formula & symmetry & system & theory & remark & result \\
\hline
GeTeO$_5$ & P2$_1$, no. 4 & - & r²SCAN & - & magnetic moment per atom 0.0 μB/atom \\
Y$_4$Al$_4$O$_{11}$ & P1, no. 1 & - & r²SCAN & - & ΔE$_f$ -3.5 eV per atom \\
Ruddlesden–Popper Ba$_3$Zr$_2$O$_7$ & - & - & B3LYP & - & calculated band gap E$_g$ 5.0 eV \\
Sr$_2$AlSbO$_6$(114) slab & I4/m, no. 87 & - & r2SCAN+rVV10 & - & E$_{surf}$ 1.8 J/m² \\
YAgTe$_2$ & P-42$_1$m, no. 113 & - & r²SCAN & - & lattice thermal conductivity κ$_a$ at room temperature from r2SCAN BTE calculations 0.99 W/m-K; b-axis lattice thermal conductivity at room temperature from the Boltzmann transport equation with r2SCAN 0.99 W/m-K; κ$_L$ along c at room temperature (r2SCAN-BTE) 1.01 W/m-K; κ-weighted median phonon MFP (r2SCAN, BTE, 300 K) 20.1 nm; lattice contribution to the thermal conductivity at room temperature (directional average, single isotope per element, r2SCAN + BTE) 1.00 W/m-K; fractional four-phonon contribution to the inverse lifetime of heat-carrying phonons at room temperature from Boltzmann transport theory at the r2SCAN level 13.2 % \\
ZnGa4As4S & R3m & - & HSE06 & - & calculated band gap E$_g$ 1.4 eV \\
Sr$_5$Ta$_4$O$_{15}$(0001) slab & P-3m1, no. 164 & - & r²SCAN & - & E$_{surf}$ 0.9 J/m² \\
SrV2O6 & C2/c & - & r2SCAN+U & - & magnetic moment per atom 0.0 μB/atom \\
BaCu2Te2 & Pnma & (210) surface & r²SCAN & may be polar & E$_{surf}$ 0.4 J/m² \\
ThTaN$_3$ & Pnma, no. 62 & - & HSE06 & - & calculated smallest direct gap 1.52 eV \\
MnGa2Se4 & I-42m & - & Boltzmann equation in the hybrid HSE06 & without scattering by spins & κ$_{ph}$ anisotropy ratio (max/min, 300 K, HSE06-BTE) 1.76; lattice thermal conductivity along the least conductive direction at room temperature (BTE, HSE06) 5.91 W/m-K; Tr(κ$_{ph}$)/3 at room temperature at the HSE06 level 8.9 W/m-K \\
Ga$_2$AlAsSe$_3$ & Cm, no. 8 & temperature: 300 & Boltzmann equation in the hybrid HSE06 & - & average lattice thermal conductivity at room temperature from the Boltzmann transport equation (HSE06) 9.39 W/m-K; lattice thermal conductivity along the least conductive direction at room temperature (BTE, HSE06) 5.78 W/m-K; κ$_{ph}$ anisotropy ratio (max/min, 300 K, HSE06-BTE) 2.45; average phonon broadening relative to mode frequency at room temperature from the BTE with the HSE06 hybrid functional 0.70 %; relative coherence contribution to the lattice thermal conductivity at room temperature (BTE, HSE06) 0.00 % \\